| crystal | functional | remark | Hf-H bond length of the adsorbed species [angstrom] | C-H bond length of the adsorbed species [angstrom] | longest intra-adsorbate Hf-Cl bond length [angstrom] | Hf-N bond length of the adsorbed species [angstrom] |
|---|---|---|---|---|---|---|
| Hf(NH3)CpCl3 adsorbed on Hf/N-terminated HfN(100) | rev-vdW-DF2 | an adsorbate's ring lies on the surface, and has nearly left its metal | 2.09 | 1.16 | 2.59 | 2.42 |